Calculated properties

Ni$_5$Y$_2$C$_3$ (space group P4/mbm, tetragonal) / r2SCAN / real part of the dielectric constant at a wavelength of 633 nm: -3.0 / ε$_2$ at 633 nm: 14